DFT results

## GaInN2 (R-3m), -1.2% biaxial strain in the (0001) plane
DFT (PBEsol) results
volume per atom: 10.8 Å³ per atom